First-principles data

- La2PdSi3 in P6/mmm, neutral La interstitial, 24-atom cell, from the pure elements: r²SCAN+SOC defect formation enthalpy ΔH_f 4.2 eV
- Na₂Nb₂Se₃S in P3m1, neutral sulfur vacancy, 32-atom cell, from the pure elements: LDA (remark: doubtful: it includes the strain energy of another functional's geometry) defect formation enthalpy ΔH_f 4.5 eV
- ZrIrGa2 in Cmcm, neutral Ga-on-Ir antisite, 32-atom cell, from the pure elements: PET-MAD-S 1.6 (machine-learned potential) defect formation enthalpy ΔH_f 1.5 eV
- YSc2O4 in Cmcm, neutral O vacancy (next to 4 Sc), 42-atom cell, from the pure elements: GGA-PBEsol defect formation enthalpy ΔH_f 6.3 eV
- MgLa2Zn3Al4 in P-4m2, neutral Mg-on-La antisite, 30-atom cell, from the pure elements: PET-OMat-S (machine-learned potential) defect formation enthalpy ΔH_f 2.5 eV
- AgTl2AsSe4 in P1, neutral As-on-Se antisite (site 3 of 4), 32-atom cell, from the pure elements: MACE-MPA-0 (machine-learned potential) defect formation enthalpy ΔH_f 0.5 eV
- Ta3Ni2 in I4/mmm, neutral Ta-on-Ni antisite, 25-atom cell, Ta-rich: MS1 (remark: doubtful: it includes the strain energy of another functional's geometry) defect formation enthalpy ΔH_f 0.9 eV
- Ca₂Pt₃NiGe₄ in P-4m2, neutral nickel antisite on the platinum site (5-fold site), 30-atom cell, from the pure elements: GGA-PBEsol defect formation enthalpy ΔH_f 0.5 eV
- LuF₃ in Pm-3m, neutral fluorine interstitial, 32-atom cell, Lu-rich: PET-OMat-S+D3(BJ) (machine-learned potential) defect formation enthalpy ΔH_f 4.8 eV
- Sc₂HfS₄ in Cmmm, neutral scandium vacancy, 28-atom cell, from the pure elements: vdW-DF-C09 (remark: doubtful: it includes the strain energy of another functional's geometry) defect formation enthalpy ΔH_f 2.7 eV
- VPtS₄ in C2/m, neutral sulfur vacancy (next to 2 Pt and 1 V), 36-atom cell, from the pure elements: r²SCAN+D3(BJ) defect formation enthalpy ΔH_f 1.6 eV
- In₄Al₂NP₅ in Pm, neutral phosphorus interstitial, 24-atom cell, from the pure elements: r²SCAN+D3(BJ) defect formation enthalpy ΔH_f 2.0 eV
- Zr₂TiC₂ in C2/m, neutral carbon vacancy (next to 1 Ti and 5 Zr), 30-atom cell, from the pure elements: r²SCAN+SOC (remark: doubtful: it includes the strain energy of another functional's geometry) defect formation enthalpy ΔH_f 2.5 eV
- Sc8GeAs5 in I-4, neutral Sc vacancy (site 2 of 2), 28-atom cell, from the pure elements: PET-OMat-S (machine-learned potential) defect formation enthalpy ΔH_f 1.4 eV
- HfSbSe₄ in C2/m, neutral hafnium vacancy, 36-atom cell, from the pure elements: HSE06+D3(BJ) (remark: doubtful: it includes the strain energy of another functional's geometry) defect formation enthalpy ΔH_f 8.2 eV
- 1T-PtSe₂, neutral platinum interstitial, 27-atom cell, Se-rich: r²SCAN+D3(BJ)-ATM defect formation enthalpy ΔH_f 3.1 eV
- SrPdAuGa2 in Cmme, neutral Au-on-Ga antisite (4-fold site), 30-atom cell, from the pure elements: OFR2 (remark: doubtful: it includes the strain energy of another functional's geometry) defect formation enthalpy ΔH_f 0.2 eV
- Rb2ThSnS4 in P2/m, neutral S vacancy (next to 2 Sn and 1 Th), 32-atom cell, from the pure elements: rMS-RPBEl (remark: doubtful: it includes the strain energy of another functional's geometry) defect formation enthalpy ΔH_f 3.3 eV
- In2Ga5Sb7 in R3m, neutral In vacancy (site 2 of 2), 42-atom cell, from the pure elements: GGA-PBEsol defect formation enthalpy ΔH_f 1.4 eV
- Mo₄STe₇ in P1, neutral tellurium vacancy (site 7 of 7), 24-atom cell, from the pure elements: rVV10 defect formation enthalpy ΔH_f 2.5 eV
- SrPd₂ZnGa in I-4m2, neutral palladium vacancy, 25-atom cell, from the pure elements: HSE06 (remark: doubtful: it includes the strain energy of another functional's geometry) defect formation enthalpy ΔH_f 1.7 eV
- V₂Se₃, neutral selenium vacancy (site 3 of 3) in a sheet, 30-atom cell, V-rich: GGA-PBEsol defect formation enthalpy ΔH_f 0.9 eV
- YRhAu₂ in P4/mmm, neutral boron interstitial, 32-atom cell, from the pure elements: r²SCAN+SOC (remark: doubtful: it includes the strain energy of another functional's geometry) defect formation enthalpy ΔH_f 1.0 eV
- Ti₄NbC₃N₂ in R-3m, neutral carbon antisite on the nitrogen site, 40-atom cell, from the pure elements: r²SCAN defect formation enthalpy ΔH_f 1.8 eV
- Sr₂PtNi₃Sb₄ in P-4m2, neutral antimony vacancy (site 2 of 3), 30-atom cell, from the pure elements: r²SCAN+SOC (remark: doubtful: it includes the strain energy of another functional's geometry) defect formation enthalpy ΔH_f 1.4 eV
- spinel Yb₂MnSe₄, neutral manganese vacancy, 28-atom cell, from the pure elements: MACE-MPA-0 (machine-learned potential) defect formation enthalpy ΔH_f 3.8 eV
- SrAu₂Al₂ in P4/nmm, neutral strontium vacancy, 40-atom cell, from the pure elements: PET-OMAD-S (machine-learned potential) defect formation enthalpy ΔH_f 3.1 eV
- Cs₂MgCrH₆ in P-3m1, neutral cesium interstitial, 30-atom cell, from the pure elements: HSE06 (remark: doubtful: it includes the strain energy of another functional's geometry) defect formation enthalpy ΔH_f 3.2 eV
- Au3Ag2In3 in C2/m, neutral Ag interstitial, 24-atom cell, from the pure elements: HSE06 (remark: doubtful: it includes the strain energy of another functional's geometry) defect formation enthalpy ΔH_f 1.0 eV
- WMo₅C₃ in Cm, neutral molybdenum vacancy (site 4 of 5), 36-atom cell, from the pure elements: PET-OMat-S (machine-learned potential) defect formation enthalpy ΔH_f 2.5 eV
- CdZn₅SSe₅ in Cm, neutral sulfur antisite on the selenium site (site 5 of 5), 36-atom cell, from the pure elements: MACE-MPA-0 (machine-learned potential) defect formation enthalpy ΔH_f 0.0 eV
- Cs₂K₂HgAs₂ in R-3m, neutral cesium vacancy, 28-atom cell, from the pure elements: LDA (remark: doubtful: it includes the strain energy of another functional's geometry) defect formation enthalpy ΔH_f 1.8 eV